First-principles data

At the PBE level, La<sub>8</sub>O<sub>4</sub>SeS<sub>7</sub> [#6] (remark: doubtful: it includes the strain energy of another functional's geometry) shows an energy of mixing ΔE<sub>mix</sub> (reference states: La<sub>2</sub>OS<sub>2</sub> and La<sub>2</sub>OSe<sub>2</sub>, both in space group Pnma) of 0.024 meV atom⁻¹.